In₂SiTe₆ (C2/c, monoclinic) by hybrid DFT (HSE06) => hole Fermi surface complexity factor (HSE06) 2.7, smallest principal hole effective mass (HSE06) 0.96 m_0, maximum effective mass of holes over all directions with the HSE06 hybrid functional 3.27 m_0, minimum same-k energy spacing between the topmost valence band and the next near the valence band maximum in HSE06 0.08 eV, assured N_v*K* for holes (HSE06) 2.6, assured m*_DOS,h (HSE06) 2.43 m_0
Cu₄CdZnSn₂S₈ (P-42m, tetragonal) by hybrid DFT (HSE06) => hole Fermi surface complexity factor (HSE06) 2.3, smallest principal hole effective mass (HSE06) 0.85 m_0, maximum effective mass of holes over all directions with the HSE06 hybrid functional 0.93 m_0, minimum same-k energy spacing between the topmost valence band and the next near the valence band maximum in HSE06 0.01 eV, assured N_v*K* for holes (HSE06) 2.3, assured m*_DOS,h (HSE06) 1.55 m_0
AlN by hybrid DFT (HSE06) => hole Fermi surface complexity factor (HSE06) 2.3, smallest principal hole effective mass (HSE06) 0.39 m_0, maximum effective mass of holes over all directions with the HSE06 hybrid functional 3.44 m_0, minimum same-k energy spacing between the topmost valence band and the next near the valence band maximum in HSE06 0.14 eV, assured N_v*K* for holes (HSE06) 2.3, assured m*_DOS,h (HSE06) 1.65 m_0
AlGeTe₃ (P-31m, trigonal) by hybrid DFT (HSE06) => hole Fermi surface complexity factor (HSE06) 3.8, smallest principal hole effective mass (HSE06) 0.21 m_0, maximum effective mass of holes over all directions with the HSE06 hybrid functional 44.55 m_0, minimum same-k energy spacing between the topmost valence band and the next near the valence band maximum in HSE06 0.25 eV, assured N_v*K* for holes (HSE06) 3.2, assured m*_DOS,h (HSE06) 0.65 m_0
BaYAgSe₃ (Cmcm, orthorhombic) by hybrid DFT (HSE06) => hole Fermi surface complexity factor (HSE06) 0.9, smallest principal hole effective mass (HSE06) 0.38 m_0, maximum effective mass of holes over all directions with the HSE06 hybrid functional 1.06 m_0, minimum same-k energy spacing between the topmost valence band and the next near the valence band maximum in HSE06 0.09 eV, assured N_v*K* for holes (HSE06) 0.9, assured m*_DOS,h (HSE06) 0.54 m_0
CdIn₂GeN₄ (I-42m, tetragonal) by hybrid DFT (HSE06) => hole Fermi surface complexity factor (HSE06) 1.6, smallest principal hole effective mass (HSE06) 0.53 m_0, maximum effective mass of holes over all directions with the HSE06 hybrid functional 1.15 m_0, minimum same-k energy spacing between the topmost valence band and the next near the valence band maximum in HSE06 0.10 eV, assured N_v*K* for holes (HSE06) 1.6, assured m*_DOS,h (HSE06) 1.10 m_0
LiNbO3-type ZnSnO3 (R3c) by hybrid DFT (HSE06) => hole Fermi surface complexity factor (HSE06) 3.7, smallest principal hole effective mass (HSE06) 2.92 m_0, maximum effective mass of holes over all directions with the HSE06 hybrid functional 5.37 m_0, minimum same-k energy spacing between the topmost valence band and the next near the valence band maximum in HSE06 0.01 eV, assured N_v*K* for holes (HSE06) 3.1, assured m*_DOS,h (HSE06) 6.18 m_0
Pb2TeSe (R-3m) by hybrid DFT (HSE06) => hole Fermi surface complexity factor (HSE06) 2.4, smallest principal hole effective mass (HSE06) 0.07 m_0, maximum effective mass of holes over all directions with the HSE06 hybrid functional 0.08 m_0, minimum same-k energy spacing between the topmost valence band and the next near the valence band maximum in HSE06 0.78 eV, assured N_v*K* for holes (HSE06) 1.0, assured m*_DOS,h (HSE06) 0.07 m_0
Cu₂HgSiTeS₃ (Cm, monoclinic) by hybrid DFT (HSE06) => hole Fermi surface complexity factor (HSE06) 3.6, smallest principal hole effective mass (HSE06) 0.40 m_0, maximum effective mass of holes over all directions with the HSE06 hybrid functional 3.98 m_0, minimum same-k energy spacing between the topmost valence band and the next near the valence band maximum in HSE06 0.13 eV, assured N_v*K* for holes (HSE06) 1.4, assured m*_DOS,h (HSE06) 0.92 m_0
BaCaSn (Pnma, orthorhombic) by hybrid DFT (HSE06) => hole Fermi surface complexity factor (HSE06) 3.7, smallest principal hole effective mass (HSE06) 0.41 m_0, maximum effective mass of holes over all directions with the HSE06 hybrid functional 11.03 m_0, minimum same-k energy spacing between the topmost valence band and the next near the valence band maximum in HSE06 0.06 eV, assured N_v*K* for holes (HSE06) 3.7, assured m*_DOS,h (HSE06) 1.56 m_0
MgCd₂Se₂S (Cmc2₁, orthorhombic) by hybrid DFT (HSE06) => hole Fermi surface complexity factor (HSE06) 0.9, smallest principal hole effective mass (HSE06) 1.09 m_0, maximum effective mass of holes over all directions with the HSE06 hybrid functional 1.51 m_0, minimum same-k energy spacing between the topmost valence band and the next near the valence band maximum in HSE06 0.02 eV, assured N_v*K* for holes (HSE06) 0.9, assured m*_DOS,h (HSE06) 1.21 m_0
Pt₄SeS₃ (P-4m2, tetragonal) by hybrid DFT (HSE06) => hole Fermi surface complexity factor (HSE06) 1.5, smallest principal hole effective mass (HSE06) 0.48 m_0, maximum effective mass of holes over all directions with the HSE06 hybrid functional 6.67 m_0, minimum same-k energy spacing between the topmost valence band and the next near the valence band maximum in HSE06 0.05 eV, assured N_v*K* for holes (HSE06) 1.5, assured m*_DOS,h (HSE06) 0.90 m_0
Ag2Al2Se3S (C2) by hybrid DFT (HSE06) => hole Fermi surface complexity factor (HSE06) 1.7, smallest principal hole effective mass (HSE06) 0.73 m_0, maximum effective mass of holes over all directions with the HSE06 hybrid functional 2.15 m_0, minimum same-k energy spacing between the topmost valence band and the next near the valence band maximum in HSE06 0.18 eV, assured N_v*K* for holes (HSE06) 1.3, assured m*_DOS,h (HSE06) 1.19 m_0
DyAgSe₂ (I4₁md, tetragonal) by hybrid DFT (HSE06) (remark: without spin-orbit coupling) => hole Fermi surface complexity factor (HSE06) 5.9, smallest principal hole effective mass (HSE06) 0.33 m_0, maximum effective mass of holes over all directions with the HSE06 hybrid functional 2.97 m_0, minimum same-k energy spacing between the topmost valence band and the next near the valence band maximum in HSE06 0.00 eV, assured N_v*K* for holes (HSE06) 5.9, assured m*_DOS,h (HSE06) 1.54 m_0
chalcopyrite MgGeP₂ by hybrid DFT (HSE06) => hole Fermi surface complexity factor (HSE06) 0.9, smallest principal hole effective mass (HSE06) 0.32 m_0, maximum effective mass of holes over all directions with the HSE06 hybrid functional 0.57 m_0, minimum same-k energy spacing between the topmost valence band and the next near the valence band maximum in HSE06 0.18 eV, assured N_v*K* for holes (HSE06) 0.9, assured m*_DOS,h (HSE06) 0.43 m_0
empressite (AgTe) by hybrid DFT (HSE06) => hole Fermi surface complexity factor (HSE06) 1.8, smallest principal hole effective mass (HSE06) 0.47 m_0, maximum effective mass of holes over all directions with the HSE06 hybrid functional 2.94 m_0, minimum same-k energy spacing between the topmost valence band and the next near the valence band maximum in HSE06 0.13 eV, assured N_v*K* for holes (HSE06) 1.8, assured m*_DOS,h (HSE06) 0.99 m_0